{"compound": "tetragonal ZrO₂", "system": "biaxially strained by +3% in the (001) plane, cell otherwise fixed", "method": "r²SCAN+SOC", "energy relative to the unstrained cell [meV/atom]": 35.90, "mean in-plane stress, positive in tension [GPa]": 15.93}